the F_O defect in a-In-Ga-Zn-O with a cation ratio of In:Ga:Zn = 3:1:1 (at an O site originally bonded to Ga at 2.00 Å, In at 2.19 Å, In at 2.32 Å, In at 2.34 Å) was studied in DD-PBE0 (remark: a learned potential made the glass; not checked against measurements; one site in one model), where its Fermi level, counted upwards from the conduction band minimum, at which the ion takes two electrons and parts into a neutral O vacancy and a distant ion (charge +1) equals 1.10 eV.
The Zn<sub>Al</sub>–H<sub>i</sub> center in wurtzite aluminium nitride (net spin 0 μB at charge 0 and 1 μB at charge -1, in a metastable form at charge 0) was studied in r²SCAN (remark: one charge is never the lowest (negative U); one vibration describes it poorly; from an extrapolated curve; such barriers missed their lab check, and real ones can be far lower), where its classical barrier to electron trapping by the defect in charge state 0, from configuration-coordinate curves equals 0.99 eV and its electron capture barrier from Marcus theory (initial charge state 0) equals 0.94 eV.
the ligand-exchange pathway from Al(C<sub>2</sub>H<sub>5</sub>)F<sub>2</sub> + Zn(C<sub>2</sub>H<sub>5</sub>)<sub>2</sub> to Al(C<sub>2</sub>H<sub>5</sub>)<sub>2</sub>F + Zn(C<sub>2</sub>H<sub>5</sub>)F in the gas phase was studied in collision-limit rate theory on PW6B95-D3(BJ)//ωB97X-D3(BJ) (remark: not checked against measurements; no saddle was found, and the real rate may be far lower; one step's saddle wasn't found in DFT), where its upper bound on log10(k<sub>∞</sub>/cm³ molecule⁻¹ s⁻¹) at 100 °C equals -20.0, its upper bound on log10(k<sub>∞</sub>/cm³ molecule⁻¹ s⁻¹) at 200 °C equals -17.8, its upper bound on log10(k<sub>∞</sub>/cm³ molecule⁻¹ s⁻¹) at 300 °C equals -16.3 and its upper bound on log10(k<sub>∞</sub>/cm³ molecule⁻¹ s⁻¹) at 400 °C equals -15.2.
An O atom (bonded to 3 Ga; 3.76 Å from the defect) at interstitial H (charge +1; as a hydroxyl; nearest metals Ga at 2.4 Å, Ga at 2.5 Å, Ga at 2.5 Å, Ga at 2.6 Å and In at 3.2 Å) in amorphous indium gallium oxide with an atomic In:Ga ratio of 1:1 was studied in HSE06 on r²SCAN geometries (remark: such values missed their lab check; a learned potential made the glass), where its oxygen-17 quadrupolar coupling C_Q equals 5.12 MHz.
Within rev-vdW-DF2, NO on the (111) surface of iridium precovered with 2.9 PF<sub>3</sub> species per nm² (1.03 nm² cell) (remark: this method missed its lab check on clean surfaces) is found to have an E<sub>ads</sub> (negative if bound) of -2.21 eV and an adsorption energy relative to that on the clean surface (positive = destabilized) of 0.03 eV.
Within r²SCAN, Si on Ga's site next to Zn on Ga's site in zinc-blende GaP (F-43m) (charge 0) (remark: such values missed their lab check, which had only other elements; one k-point can split like atoms by about 0.3 eV) is found to have an initial-state chemical shift of the phosphorus 2p binding energy for one atom 1.3 Å from the centre of the defect, referenced to the perfect lattice of 0.06 eV, a mean P 2p BE shift vs. defect-free bulk in the initial-state approximation (2 atoms 3.0 Å from the defect centre, lower-valued of 2 groups at this distance) of -0.39 eV, a P 2p BE(defective) − BE(pristine), initial state only, 2-atom mean for the higher-valued of 2 kinds of site at 3.0 Å from the defect centre of 0.42 eV, an initial-state Ga 2p core-level binding-energy shift relative to the perfect crystal, averaged over 4 atoms 3.3 Å from the defect center of 0.04 eV, an initial-state chemical shift of the phosphorus 2p binding energy for one atom 4.0 Å from the centre of the defect, referenced to the perfect lattice of 0.44 eV and an initial-state chemical shift of the phosphorus 2p binding energy for one atom 4.1 Å from the centre of the defect, referenced to the perfect lattice of -0.40 eV.
Within rev-vdW-DF2//r²SCAN+rVV10, the reaction I(g) → I(surface) on initially bare InP(110), after adsorbing 2.7 I per nm² (1.47 nm² cell) (remark: r2SCAN+rVV10 missed its lab check on metals; a rebuilt layer, which a real surface needn't reach) is found to have a mean ΔE<sub>rxn</sub> from zero up to this coverage of -2.43 eV.
Within HSE, the P<sub>Si</sub>–H<sub>i</sub> center in tetragonal hafnium(IV) silicate (HfSiO<sub>4</sub>) (I4<sub>1</sub>/amd) (charge -1, spin 1/2, about C1 symmetry, nucleus: O with 1 Si at 1.63 Å and 2 Hf at 2.12 to 2.27 Å, 3.17 Å from the atom with the most spin) (remark: this charge is never the stable one) is found to have a smallest-magnitude principal value of the ¹⁷O hyperfine tensor of -15.9 MHz, an intermediate-magnitude principal value of the ¹⁷O hyperfine tensor of -16.0 MHz, an oxygen-17 hyperfine interaction tensor eigenvalue farthest from zero of -25.3 MHz and a core-polarisation term of the isotropic ¹⁷O HFCC of 2.06 MHz.
Within transition-state theory with Eckart tunneling on PW6B95-D3(BJ)//ωB97X-D3(BJ), the protonolysis reaction WCl<sub>5</sub>(g) + H<sub>2</sub>O<sub>2</sub>(g) → W(OOH)Cl<sub>4</sub>(g) + HCl(g) (remark: the same calculation in ωB97M-V missed its lab check on rates; strong spin-orbit coupling is left out) is found to have a log10 k at 100 °C (high-pressure limit, k in cm³ molecule⁻¹ s⁻¹) of -16.3, a log10 k at 200 °C (high-pressure limit, k in cm³ molecule⁻¹ s⁻¹) of -15.9, a log10 k at 300 °C (high-pressure limit, k in cm³ molecule⁻¹ s⁻¹) of -15.5 and a log10 k at 400 °C (high-pressure limit, k in cm³ molecule⁻¹ s⁻¹) of -15.2.
Within harmonic transition-state theory on RPBE//rev-vdW-DF2, the surface reaction SiH<sub>3</sub>CH<sub>3</sub>_ads → CH<sub>3</sub>_ads + SiH<sub>3</sub>_ads over Pt(111) (remark: it probably has a faster way to split; only an estimate, as no saddle converged; a reactant or product has no intact minimum) is found to have a log10 of the reverse rate coefficient in s⁻¹ per surface site at 300 °C, for unit coverages of the reacting species of 6.8.
An O atom (bonded to 1 Ga and 2 Zn; 3.10 Å from the defect) at an O vacancy with one H 2.3 Å away (charge -1; as H on metal; the missing O was bonded to 1 In, 1 Ga and 1 Zn; the metals nearest to the vacant site are Ga at 1.6 Å, In at 1.8 Å, Zn at 2.6 Å, Zn at 2.9 Å and Ga at 3.4 Å) in amorphous phase of In-Ga-Zn-O with 2:1:1 cation stoichiometry was studied in HSE06 on r²SCAN geometries (remark: such values missed their lab check; a learned potential made the glass; metals trap two of the electrons, and in HSE06 such forms are almost never as stable as charge +1), where its oxygen-17 quadrupolar coupling C_Q equals 4.34 MHz.
The etch step (*N)SiF3 + HF(g) + H2O(g) → *NH + H2O(g) + SiF4(g) (HF breaking the last Si-N back bond, with H2O as the proton's relay; once the site has reacted with 2 HF) on amorphous Si<sub>3</sub>N<sub>4</sub> surface terminated with 4.3 NH<sub>2</sub> and 4.3 NH per nm² (at the Si that starts bonded to F at 1.57, F at 1.58, F at 1.59 and N at 1.68 Å, whose 1.68 Å bond breaks, 1.16 nm² cell) was studied in r²SCAN+rVV10 (remark: its edge-sharing tetrahedra may be unusually reactive; one patch of a glass that a learned potential made; one site of one small amorphous model; the reference surface relaxed to a lower form; the surface is metastable, as it has a lower form), where its equilibrium length of the product's new N-H bond equals 1.03 Å.
An O atom (bonded to 2 In and 2 Zn; 2.63 Å from the defect) at interstitial H (charge -1; as H on metal; nearest metals Zn at 1.7 Å, In at 1.9 Å, Zn at 2.2 Å, Zn at 3.3 Å and Zn at 3.3 Å) in amorphous In-Ga-Zn oxide (In:Ga:Zn = 5:1:6) was studied in r²SCAN (remark: not checked against measurements; a learned potential made the glass; usually not the lowest form at this charge; without the cell's charged background, about 0.2 eV higher per unit of positive charge; with the core hole its sign may differ), where its initial-state O 1s core-level binding energy shift relative to the O average in the defect-free film equals -0.42 eV and its initial-state O 1s core-level shift (CLS) from the same atom's binding energy in the pristine structure equals -0.69 eV.
The reaction O-H* + Si2Cl6 → O-Si(SiCl3)Cl2* + HCl (first ligand exchange; SiCl3 = trichlorosilyl) on 2×1-reconstructed silicon (100) surface with each dimer capped by one OH and one H, every OH at the same end along the row (1.18 nm² cell) was studied in HSE06-D3(BJ)//r²SCAN+rVV10 (remark: not checked against measurements), where its adsorption energy E<sub>ads</sub> of the reactant (negative = exothermic) equals -0.74 eV, its reaction energy from separated reactants to separated products equals -0.79 eV, its reaction energy ΔE<sub>r</sub> before product desorption, referenced to the separated reactants equals -0.92 eV and its ΔE for desorption of the volatile product equals 0.13 eV.
Within transition-state theory on r²SCAN+rVV10, the reaction AlCl3(g) + H* → AlCl2* + HCl(g) (exchange with a surface group; the molecule's Cl atom bonds to the surface group's H atom, and the rest of the molecule stays on the surface) at a surface N atom on InN (000-1) face covered with adsorbed hydrogen (H on three top atoms in four, 1.30 nm² cell) (remark: not checked against measurements; the products lie above the transition state) is found to have a log10 of the surface reaction rate constant in s⁻¹, starting from the adsorbed state, at 400 °C of -7.7, a log10 of the surface reaction rate constant in s⁻¹, starting from the adsorbed state, at 550 °C of -3.7 and a log10 of the surface reaction rate constant in s⁻¹, starting from the adsorbed state, at 700 °C of -0.9.
Within r²SCAN ΔSCF on r²SCAN+rVV10 geometries, an O atom (in ClMoO2; bonded to Mo, and to Co of the surface) of the adsorbed product of the step MoO2Cl2 → MoO2Cl* + Cl* on uncovered (0001) face of cobalt (coverage 1.19 per nm²) (remark: not checked against measurements; the product may have lower forms) is found to have an O 1s BE shift (after adding the work function of the surface without adsorbates, reference: O attached to Mo in MoO<sub>2</sub>Cl<sub>2</sub> vapor) of -3.36 eV, an O 1s BE shift, initial-state part (adsorbate-free surface WF added, reference: O bonded to Mo in gas-phase MoO<sub>2</sub>Cl<sub>2</sub>) of -0.35 eV and an electronic relaxation part of the work-function-corrected oxygen 1s XPS shift vs. O attached to Mo in MoO<sub>2</sub>Cl<sub>2</sub> vapour (Φ of the adsorbate-free surface added) of -3.01 eV.